DFT results

1. beta′-AgZn: GGA-PBEsol unit-cell edge length a 3.119 Å, D_calc 9.485 g/cm³, average distance from each atom to its closest neighbor 2.701 Å [lab value: a = 3.156 Å (CsCl type)]
2. t-hafnia: r²SCAN lowest zone-center optical phonon frequency (negative if imaginary) 58.20 cm-1, ε_∞ (isotropic average) 4.728, zero-frequency electronic refractive index (directional average) 2.174, birefringence n_∥ − n_⊥ relative to the optic axis -0.111 [lab value: HfO2 (phase not stated): electronic permittivity 4 (from refractive index squared), refractive index 1.95 (infrared)]
3. SnHf3O8 in Immm, No. 71: HSE06@PBE calculated minimum direct band gap 4.560 eV
4. TaNb4CN4 in P3m1, No. 156: PET-OMAD-S (machine-learned potential) incompressibility 293 GPa
5. 4H-germanium in P63/mmc, No. 194: GGA-PBEsol lowest zone-center optical phonon frequency (negative if imaginary) 46.62 cm-1
6. delafossite CuRhO2 in R-3m, No. 166, (0001) biaxial strain, ε = +1.2%: GGA-PBE (remark: without LO-TO splitting) highest-frequency Γ mode without LO–TO splitting 659 cm-1
7. ordered Ta0.5Nb0.5WS4 in P-6m2, No. 187: vdW-DF-C09 mean atomic volume 18.0 Å³/atom
8. MnNiTi2O6 in R3: GGA-PBEsol net magnetic moment μ 0.30 Bohr magnetons per atom
9. rock-salt strontium sulphide in Fm-3m, No. 225: GGA-PBEsol calculated minimum direct band gap 2.762 eV [lab value: smallest direct gap 4.83 eV (NaCl structure, 2 K, at X)]
10. tricobalt tellurate in P-1, No. 2: r²SCAN net magnetic moment μ 0.00 Bohr magnetons per atom
11. Na2Ga2S3Se in Pm, on the lattice of In2Ga2S3Se: GGA-PBE average distance from each atom to its closest neighbor 2.607 Å, average distance from the Na site to its 4 nearest neighbors 3.167 Å
12. CuGaO2 in I4mm, at 8 GPa: rVV10+SOC electronic DOS in a window of about ±0.2 eV centered on the Fermi energy 0.332 states/eV per atom, Fermi-surface average of v_F 4.861 10⁵ m/s
13. CdHgS2 in P3m1, -1% uniaxial strain along [0001]: Stillinger-Weber (force field) strain energy 0.741 meV/atom, σ (uniaxial, tension positive) -0.947 GPa
14. lanthanum yttrium oxide in P3m1, No. 156, -2.25% uniaxial strain parallel to [1-100]: GGA-PBE unit-cell edge length a 3.771 Å, c 6.080 Å, D_calc 5.994 g/cm³, average distance from each atom to its closest neighbor 2.320 Å, d_min(Y–first shell) 2.234 Å, longest Y–X distance (X = first-shell neighbor) 2.249 Å
15. GeSiCSn in Pmn21, -3% uniaxial strain along [100]: SevenNet-l3i5 (machine-learned potential) strain energy 7.406 meV/atom, σ (uniaxial, tension positive) -4.634 GPa
16. rock-salt hafnium mononitride in Fm-3m, No. 225: revPBE electronic DOS in a window of about ±0.2 eV centered on the Fermi energy 0.314 states/eV per atom, Fermi-surface average of v_F 10.67 10⁵ m/s